According to r²SCAN, the Co_Cu–Cl_Cu defect pair in copper [Fm-3m, cubic] (supercell of 108 sites, pair distance 4.39 Å, ideal sites 4.37 Å apart, 2 shared host neighbours) has a shortest Cl-Cu interatomic distance of 2.61 Å and an off-center displacement of Cl of 0.01 Å.